First-principles data

Calculations on the reaction Ga-O + H2 → Ga-H + H-O of one molecule with one Ga-O bond in InGaZnO₄ in the amorphous state (at one 1.84 Å bond picked for a low product, with the attacked Ga bonded to 4 O, and the leaving O to 2 Ga and 1 Zn at angles of 89° and 96° to the bond) with rev-vdW-DF2 on r2SCAN+rVV10 geometries (remark: not checked against measurements; a learned potential made the glass; the search is unsure in glasses with a metal) yield an energy of the molecule beside the bond before it reacts (relative to the free gas and the empty glass) of 1.04 eV.

With r2SCAN on r2SCAN+rVV10 geometries, we obtain for a Zr atom (in Cl3Zr; bonded to 3 Cl, and to 2 O of the surface) of the adsorbed product of the step O-SiMe3* + ZrCl4 → O-ZrCl3* + SiMe3Cl (earlier: SiMe3(NMe2) binds at O-H and loses NMe2 as HNMe2) on α-cristobalite SiO₂(101) with 4.9 Q³ silanols/nm² (coverage 0.61 per nm²) (remark: the product may have lower forms) a Bader charge of Zr (ground state) of 2.48 e, a Bader charge of Zr (with the core hole, counting its charge) of 2.46 e and an adsorbate's gain of Bader electrons with the core hole (which overstates the charge transfer) of 0.33.